Simulation summary

ordered BaSe₀.₇₅S₁.₂₅ (P1)
functional: PBE0
remark: doubtful: it includes the strain energy of another functional's geometry
E_mix (ref. BaSe₂ and BaS₂, both C2/c): 16.30 meV per atom